DFT results

formula & space group & case & functional & remark & result \\
\hline
monoclinic Ir1 Rh2 S6 Te3 & C2/m, no. 12 & - & SCAN+rVV10 & doubtful: it includes the strain energy of another functional's geometry & formation energy -0.4 eV per atom \\
tetragonal Ag5 Al1 & P4/mmm, no. 123 & +1.5% uniaxial deformation along [100], cell otherwise fixed & PET-OMAD-S (machine-learned potential) & - & energy relative to the unstrained cell 1.653 meV/atom; uniaxial stress, positive in tension 2.149 GPa \\